Simulation summary

Compound	Space group	Case	Theory	Remark	Result
aqueous-phase silicon–nitrogen bond scission by two HF in silicon nitride modeled as the Si(NH2)F2-NHSiH3 cluster	-	explicit solvation by 3 extra waters, 1 molar etchant in preassociated form, associative channel	ωB97M-V/SMD//B3LYP-D4	this method missed its lab check; in ωB97M-V/SMD it lies below a neighboring minimum, so is no barrier from that side	Gibbs energy of the third transition state relative to the separated reactants (2 H transfers, 25 °C) -50.6 kJ/mol
am-In2O3	-	In atom (with a share of the trapped electrons; neighbours O at 2.05, 2.13 and 2.23 Å; nearest metal In at 3.00 Å; 4.37 Å from the defect) at interstitial H (charge -1; as a hydroxyl; nearest metals In at 2.3 Å, In at 2.6 Å, In at 2.7 Å, In at 2.9 Å and In at 3.0 Å)	HSE06 ΔSCF on r²SCAN geometries	not checked against measurements; a learned potential made the glass; metals trap two of the electrons, and in HSE06 such forms are almost never as stable as charge +1; includes a lasting rearrangement of the glass; without the cell's charged background, about 0.2 eV higher per unit of positive charge	core-level In 3d binding-energy shift (relative to its element's mean in the defect-free film) 0.16 eV
MoO2Br2 adsorbed on Mo(321) precovered with 12.6 NH per nm²	-	1.11 nm² cell	RPBE//rev-vdW-DF2	the same calculation in rev-vdW-DF2 missed its lab check on clean surfaces; it may split as it lands; a ligand has nearly left the adsorbed molecule	adsorption energy (negative if bound) -1.91 eV
aqueous [WOF5]²⁻	-	octahedral, doublet	B3LYP-D4/C-PCM with no outer waters	-	shortest bond length from W to F 1.989 Å; longest bond length from W to F 2.031 Å; bond length from W to oxo 1.740 Å
Hf0.5Zr0.5O2 (orthorhombic) between two W(001) contacts	-	Hf atom (bonded to 3 O at 2.03 to 2.10 Å, 2 W at 3.12 to 3.29 Å and 1 Hf at 3.39 Å; 2.3 Å from the defect's centre; 2.1 Å into the orthorhombic Hf0.5Zr0.5O2 from the electrode's outer plane that the polarization points towards) at an O vacancy (4.1 Å into the orthorhombic Hf0.5Zr0.5O2 from the electrode's outer plane that the polarization points towards) in a stack	r²SCAN ΔSCF	atoms' shifts narrowly missed their lab check; one small model of the interface; the oxide's binding energies are probably too high	difference of the Hf 4f binding energy from that of gaseous HfF4 (the solid's counted from the Fermi level, and the gas's from the vacuum level) -9.74 eV
Ir(111), with a quarter layer of O in fcc hollows (2×2)	-	recoil ejection of IrO from the surface, IrO kicked as a unit along the outward surface normal, shared ligands included, bound by 9 Ir-Ir and 2 O-Ir bonds, Ir 1.22 Å below the topmost atom, 1.02 nm² supercell, T = 0 K, one 9.908 eV recoil trajectory	r²SCAN molecular dynamics	-	kinetic energy of the IrO along the normal (at 17.04 fs) 8.59 eV; kinetic energy of the IrO along the normal (at 38.04 fs) 6.62 eV; kinetic energy of the IrO along the normal (at 59.04 fs) 4.71 eV; kinetic energy of the IrO along the normal (at 83.04 fs) 3.60 eV; kinetic energy of the IrO along the normal (at 115.93 fs) 2.18 eV; kinetic energy of the IrO along the normal (at 154.93 fs) 1.28 eV
Al(CH3CH(CH2)CH3)3 adsorbed on Al-terminated θ-CuAl2(001) precovered with 1.6 Me-amd per nm²	-	1.83 nm² cell, Me-amd: N,N'-dimethylacetamidinate	rev-vdW-DF2	-	work function change on adsorption 0.36 eV; highest harmonic wavenumber of the adsorbate 3006 cm-1
amorphous Ga-Zn oxide (Ga:Zn = 1:2)	-	Zn atom (bonded to 5 O at 1.96 to 2.30 Å), defect-free, quenched sample 3	HSE06 on r²SCAN geometries	such values missed their lab check; a learned potential made the glass	quadrupole coupling C_Q of ⁶⁷Zn 20.1 MHz
low-density amorphous structure of InGaZnO4 at 5.24 grams per cubic centimetre	-	H atom (neighbours Ga at 1.59 Å (which has 3 O), Zn at 1.81 Å (2 O); nearest O at 2.75 and 2.79 Å) at an O vacancy with one H 2.5 Å away (charge -1; as H on metal; the missing O was bonded to 1 In and 2 Zn; the metals nearest to the vacant site are Zn at 1.2 Å, In at 1.9 Å, Zn at 2.8 Å, Ga at 3.1 Å and Ga at 3.4 Å)	DFT-r2SCAN	such values missed their lab check, which had only other elements; a learned potential made the glass; metals trap two of the electrons, and in HSE06 such forms are almost never as stable as charge +1	quadrupole coupling C_Q of ²H 0.066 MHz; field-gradient asymmetry η 0.44
aqueous cleavage of the In-O bond of In(OH)2(H2O)-OZn(OH)(H2O)2 (a cluster model of an oxide of In, Ga, Zn or Sn, such as IGZO or ITO) by HF with H3O⁺	-	+3 explicit H2O, 1 M etchant in already associated form, alternative to the lowest route found, entering ligand binds the metal first	ωB97M-V/C-PCM//B3LYP-D4	this method missed its lab check; the metal has fewer neighbors than in many solids, so may react far more easily than its film; the metal may hold too few waters; ωB97M-V's barriers on metals are below measured ones; forms with a further bridge, which can be much lower, were left out	Gibbs energy barrier at 25 °C (largest rise from the reactants or any minimum reached first) 58.8 kJ/mol
non-crystalline In-Ga oxide of metal composition In:Ga = 1:2	-	Ga atom (bonded to 4 O at 1.83 to 1.88 Å), pristine structure from quench run 8	HSE06 on r²SCAN geometries	such values missed their lab check; a learned potential made the glass	quadrupole coupling C_Q of ⁷¹Ga -12.8 MHz
polar orthorhombic (Pca21) HfO2 with Y on 12.5% of the cation sites and compensating vacancies on 3.12% of the O sites, with the dopants clustered on neighbouring sites	-	stress-free, Hf28Y4O62 cell, lowest unconstrained path found for polarization reversal in 32 formula units	r²SCAN+rVV10	-	volume per cation site (at the transition state) 33.72 Å³; calculated band gap (at the transition state) 4.58 eV
P_S defect in freestanding single-layer 2H-WS2 at +4% biaxial strain	-	-	DFT-HSE06	-	most stable charge with Fermi level in mid gap -1 e; highest stable charge 0.00 e; lowest stable charge -1 e
clean β-Si3N4(0001) slab	-	C atom (in C5HF6O2; bonded to 3 F and C; one of 2 alike) of reacted hexafluoroacetylacetone (enol) (split into C5HF6O2 (on N and Si) and H (on N)), surface coverage 0.67 nm⁻²	r²SCAN on r²SCAN+rVV10 geometries	the surface is metastable, as it has a lower form; other products may be lower	Bader charge of C (ground state) 1.86 e; Bader charge of C (with the core hole, counting its charge) 0.92 e; adsorbate's gain of Bader electrons with the core hole (which overstates the charge transfer) 0.29; range of the initial-state C 1s shifts over the like atoms (highest less lowest) 0.11 eV
cubic yttrium oxide	-	Va_{O}–Zr_{Y}, charge 0, spin 1/2, on the Y site with 6 O at a mean 2.28 Å, about C1 symmetry, nucleus: O with 1 Zr at 2.14 Å and 3 Y at 2.24 to 2.30 Å, 2.14 Å from the atom with the most spin	r²SCAN on HSE06 geometries	-	net spin on the atom (in its Voronoi cell) 0.049 electrons
h-BN	P63/mmc	Be on B's site next to a vacancy of N, at the measured lattice, charge +1, spin 1/2, about Cs symmetry, nucleus: B with 3 N at 1.40 to 1.48 Å, 2.57 Å from the atom with the most spin, mean of 2 alike	r²SCAN on HSE06 geometries	this charge is never the stable one; in a test radical the isotropic part was over 25% off the all-electron value	isotropic ¹¹B hyperfine coupling a 7.05 MHz; axial ¹¹B hyperfine coupling b (A∥ = a + 2b) 1.03 MHz
reaction ZrCp2Cl2* + H* → ZrCp2Cl* + HCl* on Al-terminated D023-ZrAl3(110)	-	-	optB88-vdW//rev-vdW-DF2	this method puts whole depositions too far uphill	reaction energy (each species adsorbed separately) 1.38 eV
non-crystalline In-Zn oxide of metal composition In:Zn = 2:1	-	O atom (neighbours Zn at 1.90 Å (which has 5 O), In at 2.09 Å (5 O), In at 2.13 Å (6 O), In at 2.25 Å (6 O)), pristine structure from quench run 6	r²SCAN ΔSCF	not checked against measurements; a learned potential made the glass	core-level O 1s binding-energy shift (relative to its element's mean in the defect-free film) -0.15 eV
AlN (aluminum nitride)	P63mc	Al vacancy at the perfect basal screw dislocation, Burgers vector 1/3⟨11-20⟩, line along ⟨11-20⟩, core structure: shuffle set, in the middle of a six-membered ring, one defect per 12.4 Å of line	DFT-r2SCAN	not checked against measurements	transition level above the bulk valence band (+2/+1, at the core) 0.52 eV; transition level above the bulk valence band (+1/0, at the core) 0.66 eV; transition level above the bulk valence band (0/-1, at the core) 1.43 eV; transition level above the bulk valence band (-1/-3, at the core) 2.58 eV; transition level above the bulk valence band (+1/0, in the bulk) 0.35 eV; transition level above the bulk valence band (0/-1, in the bulk) 1.50 eV
Ti-doped 2H-MoS2 (P63/mmc, 12.5% of Mo sites substituted, 2.3×10²¹ cm⁻³)	-	bulk layered compound, periodic impurities in the neutral charge state, lattice vectors from r2SCAN+rVV10 before doping, SOC off	r²SCAN on r²SCAN+rVV10 geometries	not checked against measurements	Fermi level below the valence band edge (undoped host with as many holes in rigid bands) 0.880 eV; density of states at the Fermi level (undoped host with as many holes in rigid bands) 1.8e+22 per eV per cm³
fluorinated ZnO(10-10) surface of wurtzite, 11.9 F per nm²	-	surface Zn atom (bonded to 2 F and 2 O, and to Cl of the adsorbate; 1.2 Å below the adsorbate-free surface's top heavy atom) beside reacted AlCl3 (split into AlCl2 (on F and O) and Cl (on Zn)), surface coverage 0.75 nm⁻²	r²SCAN ΔSCF on r²SCAN+rVV10 geometries	its lab check passed, but had no case like this; the surface is metastable, as it has a lower form; its calibration, in a metal, may not carry over; other products may be lower	core-level Zn 2p3/2 binding energy (from the vacuum level of the adsorbate-free surface, calibrated to one measured line) 1028.37 eV
hydroxylated α-Al2O3(0001), with 15.3 bridging OH per nm²	-	band of the bend of OH bonded to two Al (mixed with the bend of OH bonded to two Al and Mo; the 2nd highest in wavenumber of 3 such; 5 modes per cell) at the reacting site after the step O-H* + O-MoF5* → (O)2MoF4* + HF (earlier: MoF6 binds at O-H and loses F as HF), 1.4 nm² cell	DFT-PBEsol	such values missed their lab check in r2SCAN+rVV10; the product may have lower forms	harmonic wavenumber (intensity-weighted mean) 923 cm-1
otherwise hydrogen-terminated Si(001) 2x1 surface with rebonded SB-type steps	-	reaction SiH2CH3* + H* → SiH2* + CH4(g) (elimination from an adsorbed fragment; the group's CH3 leaves with the other site's H) at two neighbouring rebonded atoms at a step's foot (Si-SiH2CH3 and Si-H), surface cell area 4.73 nm²	r²SCAN+rVV10	not checked against measurements	reaction energy (to the separated products, at the best site found) 0.99 eV
conversion of adsorbed CH3CH2I to adsorbed C2H5 plus adsorbed iodine on Ru(0001) covered beforehand by 1.3 COD per nm²	-	1.59 nm² cell, cod: 1,5-cyclooctadiene	RPBE//rev-vdW-DF2	further bonds break past the saddle	activation barrier from the adsorbed reactant 0.17 eV; reverse activation barrier from the separately adsorbed products 1.36 eV
gaseous ZrF4(NHMe2)	-	name: (dimethylamine)tetrafluorozirconium	G0W0@ωB97X-D3(BJ)//ωB97X-D3(BJ)	not checked against measurements	binding energy of occupied level 1 (counted from the highest, with levels of like energy grouped) 11.6 eV; binding energy of occupied level 2 (counted from the highest, with levels of like energy grouped) 13.9 eV; binding energy of occupied level 3 (counted from the highest, with levels of like energy grouped) 14.2 eV; binding energy of occupied level 4 (counted from the highest, with levels of like energy grouped) 14.2 eV; binding energy of occupied level 5 (counted from the highest, with levels of like energy grouped) 14.4 eV; binding energy of occupied level 6 (counted from the highest, with levels of like energy grouped) 14.7 eV
oxidation in aqueous solution of the Si-Si bond in SiH2-Si on an edge of a ten-silicon-atom cage capped with H, mimicking a (100) face, by H2O2 together with HCl	-	microsolvated by 3 additional waters, 1 M etchant with its components preassociated, oxidation in a single step	r²SCAN-D4/SMD//B3LYP-D4	this method missed its lab check; the change with temperature is unreliable; another saddle is lower in this method	log10 of the Eyring rate per bond in s⁻¹ (80 °C, 1 mol/L of preassociated etchant) -3.8
[Au(C2H3O2)(OH)(H2O)2]⁺ in aqueous solution	-	square planar, singlet, ligand bound by 1 carboxyl O; ligand, in any protonation state: acetate	B3LYP-D4/C-PCM with no outer waters	-	highest harmonic wavenumber 3734 cm-1
CHCCHCCO adsorbed on the Rh (100) facet	-	-	rev-vdW-DF2	this method missed its lab check	adsorption energy (negative if bound) -5.87 eV; formation energy (against CH4(g), H2O(g) and H2(g)) 5.20 eV
Ti at the coincidence interface of Cu(111) with two sheets of 2H-MoS2	-	1 solute per 1.04 nm², 19:12 surface unit cell match, twist angle 6.6°, MoS2 strain -0.2% and -0.2%	rev-vdW-DF2	the same calculation in r2SCAN missed its lab check; an idealized interface, with no sites tried inside the MoS2; includes a transfer of charge that parted faces wouldn't have	Rice-Wang change in the work of separation per solute atom (negative if embrittling) (solute on the MoS2 fracture surface) 3.12 eV
added nitrogen atom in amorphous Ti35Si22N43	-	in one cell, at the highest saddle of the easiest endless path, with nearby atoms Si 1.74, Ti 2.12, Ti 2.19, Ti 2.26, Ti 2.46 Å away	DFT-r2SCAN	a learned potential made the glass	Bader charge of N -1.89 e; rough partial volume of N 2.5 Å³; largest displacement of a host atom (one of N) 0.62 Å
zinc-blende gallium phosphide	F-43m	point defect Sb_{P}, electrically neutral	PBEsol (partly with r²SCAN force constants) + T-matrix	not checked against measurements	lowest resonant phonon-scattering frequency (sharp or broad, from the scattering phase shifts) 2.1 THz
non-crystalline In-Zn oxide of metal composition In:Zn = 1:5	-	O atom (bonded to 1 In and 3 Zn at 1.89 to 2.19 Å), pristine structure from quench run 6	HSE06 on r²SCAN geometries	such values missed their lab check; a learned potential made the glass	quadrupole coupling C_Q of ¹⁷O 2.40 MHz